First-principles data

Task: estimate the rev-vdW-DF2 result for the band of the symmetric C-H stretch of CH3 bonded to O (3 modes per cell) at the reacting site before the step O-Hf(OMe)3* + H2O → O-Hf(OH)(OMe)2* + MeOH (earlier: Hf(OMe)4 monomer binds at O-H and loses OMe as MeOH) on α-cristobalite SiO2(101) with 4.9 single silanols per nm² (1.6 nm² cell).
Answer: average length of the stretching bonds 1.104 Å